Computed values

Compound; Symmetry; System; Theory; Remark; Average carrier speed at the Fermi level [×10⁵ m/s]
GaNi2Y2; Immm; r2SCAN-relaxed structure, a < b < c; LAK; -; 4.73
ordered ZrSb0.5P0.5; P63/mmc; r2SCAN-optimized geometry; LAK; -; 4.95
A7 P; R-3m; r2SCAN-optimized geometry; DFT-r2SCAN; without dispersion, so weakly bound layers or chains may lie too far apart; 7.83
PdYGe; Imm2; r²SCAN geometry, a < c < b setting; DFT-HSE06; -; 5.67